According to r²SCAN+rVV10 with HSE06 band edges, monoclinic PbTi₃O₇(100) on rhombohedral Bi₂GeTe₄(0001), coincidence cell 2 has an E_v(PbTi₃O₇) - E_v(Bi₂GeTe₄) of -0.591 eV and an E_c(PbTi₃O₇) - E_c(Bi₂GeTe₄) of 2.35 eV.
At the r²SCAN+rVV10 with HSE06 band edges level, cubic lanthanum aluminate (110) on rhombohedral bismuth telluride (0001) shows an E_v(LaAlO₃) - E_v(Bi₂Te₃) of -1.87 eV and an E_c(LaAlO₃) - E_c(Bi₂Te₃) of 2.73 eV.
According to r²SCAN+rVV10 with HSE06 band edges, triclinic HZO(001) [baddeleyite (001)] on rhombohedral barium hexafluorosilicate (10-10) has an E_v(HfZrO₄) - E_v(BaSiF₆) of 3.02 eV and an E_c(HfZrO₄) - E_c(BaSiF₆) of -1.93 eV.
At the r²SCAN+rVV10 with HSE06 band edges level, C2/c CaGa4O7(100) on P42/mnm TiO2(101) shows an E_v(CaGa₄O₇) - E_v(TiO₂) of -0.921 eV and an E_c(CaGa₄O₇) - E_c(TiO₂) of 0.189 eV.
At the r²SCAN+rVV10 with HSE06 band edges level, orthorhombic gadolinium aluminate (100) on tetragonal AlInAs₂(100) [zincblende (110)] (remark: 4f levels left out) shows an E_v(GdAlO₃) - E_v(AlInAs₂) of -2.86 eV and an E_c(GdAlO₃) - E_c(AlInAs₂) of 2.58 eV.
At the r²SCAN+rVV10 with HSE06 band edges level, monoclinic InGa₃N₄(010) [wurtzite (11-20)] on cubic sodium chloride (100) shows an E_v(InGa₃N₄) - E_v(NaCl) of 2.86 eV and an E_c(InGa₃N₄) - E_c(NaCl) of -1.64 eV.
At the r²SCAN+rVV10 with HSE06 band edges level, tetragonal tin monoxide (001) on orthorhombic magnesium dititanate (001) shows an E_v(SnO) - E_v(MgTi₂O₅) of 2.09 eV and an E_c(SnO) - E_c(MgTi₂O₅) of -2.12 eV.
At the r²SCAN+rVV10 with HSE06 band edges level, hexagonal molybdenum disulfide (0001) on monoclinic PbTi₃O₇(001) shows an E_v(MoS₂) - E_v(PbTi₃O₇) of 1.13 eV and an E_c(MoS₂) - E_c(PbTi₃O₇) of -0.710 eV.